With DD-r2SCAN, we obtain for Hf incorporated on the Al sublattice in θ-aluminium oxide (aluminum site having 6 oxygen neighbours, mean distance 1.93 Å, excess of spin-up over spin-down worth 1 μB at charge 0 and 0 μB at charge -1) a transition level above valence band (0/-1) of 7.21 eV and a transition level below conduction band (0/-1) of 1.44 eV.
Calculations on Ca incorporated on the Hf sublattice adjacent to H in an interstitial position in m-hafnium dioxide (M_tot = 1 μ_B at q = 0, M_tot = 0 μ_B at q = -1) with DFT (r2SCAN) (remark: one charge is never the lowest (negative U); this method missed its lab check) yield a transition level above valence band (0/-1) of 0.06 eV and a transition level below conduction band (0/-1) of 4.53 eV.
Calculations on As incorporated on the N sublattice adjacent to Fe incorporated on the Ga sublattice in alpha-gallium mononitride (minimum-energy configuration at every charge state) with hybrid DFT (HSE06) (remark: not checked against measurements) yield a transition level above valence band (0/-1) of 2.65 eV, a pressure coefficient of the transition level's height above the valence band (0/-1) of 8 meV/GPa and a pressure coefficient of the transition level's depth below the conduction band (0/-1) of 30 meV/GPa.
Calculations on Zn incorporated on the Ga sublattice in beta-gallia in C2/m, monoclinic (4-fold O-coordinated Ga site, mean distance 1.84 Å, total magnetic moment 1 μB for q = 0 and 0 μB for q = -1, metastable configuration for q = -1) with HISS (remark: this method missed its lab check) yield a transition level above valence band (0/-1) of 1.65 eV and a transition level below conduction band (0/-1) of 3.74 eV. When Ga2O3 (β, C2/m) is measured, the defect level above the valence band is 0.79 eV (film, for Zn, deep acceptor, Zn on Ga site, Mg-Zn co-doped, optical absorption).
Calculations on substitutional defect P_Cl in an unsupported BiOCl sheet one monolayer thick with hybrid DFT (HSE06) (remark: depends on the cell's size; the same atoms are lower as another defect; one charge is never the lowest in HSE06 (negative U); such values missed their lab check) yield a transition level above valence band (+1/0) of 2.08 eV, a transition level below conduction band (+1/0) of 1.69 eV and a transition level relative to the vacuum level (+1/0) of -6.10 eV.
Calculations on Sc incorporated on the Al sublattice adjacent to Y incorporated on the Al sublattice in wurtzite aluminium nitride (minimum-energy configuration at every charge state) with hybrid DFT (HSE06) (remark: its two charges lie on unlike sites or axes; not checked against measurements) yield a transition level above valence band (0/-1) of 5.34 eV, a pressure coefficient of the transition level's height above the valence band (0/-1) of 18 meV/GPa and a pressure coefficient of the transition level's depth below the conduction band (0/-1) of 26 meV/GPa.
Calculations on N on As's site next to Sn on Ga's site in zinc-blende GaAs in F-43m (in its lowest form at each charge) with hybrid DFT (HSE06) (remark: the pair may not be bound) yield a transition level above valence band (+1/0) of 1.00 eV, a pressure coefficient of the transition level's height above the valence band (+1/0) of 21 meV/GPa and a pressure coefficient of the transition level's depth below the conduction band (+1/0) of 97 meV/GPa.
With HISS, we obtain for Sn incorporated on the Zn sublattice in wurtzite zinc monoxide in P63mc, hexagonal (M_tot = 0 μ_B at q = +2, M_tot = 1 μ_B at q = +1) (remark: this method missed its lab check) a transition level above valence band (+2/+1) of 3.10 eV and a transition level below conduction band (+2/+1) of 0.36 eV.
With hybrid DFT (HSE06), we obtain for Ge incorporated on the Si sublattice adjacent to Sn incorporated on the Si sublattice in low quartz (silicon(IV) oxide) (M_tot = 1 μ_B at q = -1, M_tot = 0 μ_B at q = -2) (remark: the same atoms are lower as another defect) a transition level above valence band (-1/-2) of 6.46 eV and a transition level below conduction band (-1/-2) of 1.37 eV.
Calculations on P incorporated on the Ga sublattice in luzonite-type Ga3AlAs4 (ordered alloy) with r2SCAN with HSE06 band edges (remark: a charge may not be stable) yield a transition level above valence band (0/-1) of 1.57 eV and a transition level below conduction band (0/-1) of 0.10 eV.
With DD-RSH-CAM, we obtain for B in an interstitial position in MgZn7Se8 in F-43m, cubic (ordered alloy) (remark: a lower state may be missing; this method missed its lab check) a transition level above valence band (+1/0) of 2.34 eV, a transition level below conduction band (+1/0) of 0.86 eV, a transition level above valence band (0/-1) of 2.75 eV and a transition level below conduction band (0/-1) of 0.45 eV.
Calculations on N incorporated on the O sublattice adjacent to Y incorporated on the Hf sublattice in hafnon (hafnium(IV) silicate) (minimum-energy configuration at every charge state) with DD-r2SCAN (remark: the pair may not be bound; not checked against measurements) yield a transition level above valence band (-1/-2) of 4.03 eV, a pressure coefficient of the transition level's height above the valence band (-1/-2) of 8 meV/GPa and a pressure coefficient of the transition level's depth below the conduction band (-1/-2) of 16 meV/GPa.
Calculations on F incorporated on the As sublattice in InAl3As4 in P-43m, cubic (ordered alloy) with DD-RSH-CAM (remark: a charge may not be stable) yield a transition level above valence band (0/-2) of 2.01 eV and a transition level below conduction band (0/-2) of 0.25 eV.
Calculations on Sr incorporated on the Zn sublattice in zinc-blende ZnS in F-43m, cubic with DD-RSH-CAM (remark: not converged with the cell's size) yield a transition level above valence band (+1/0) of 0.62 eV and a transition level below conduction band (+1/0) of 3.48 eV.
With r2SCAN with HSE06 band edges, we obtain for Ta in an interstitial position in boron nitride in F-43m, cubic (remark: a lower state may be missing; spin-orbit coupling matters here, and is left out; less sure for a partly filled d or f shell; an unsure finite-size correction; the host's gap may be too narrow; the guest may have taken a host atom's site) a transition level above valence band (+5/+3) of 0.57 eV and a transition level below conduction band (+5/+3) of 5.22 eV.
Calculations on a Si interstitial in diamond cubic elemental silicon in Fd-3m, cubic (M_tot = 0 μ_B at q = +2, M_tot = 1 μ_B at q = +1) with DD-r2SCAN (remark: one charge is never the lowest (negative U)) yield a transition level above valence band (+2/+1) of 0.61 eV and a transition level below conduction band (+2/+1) of 0.54 eV.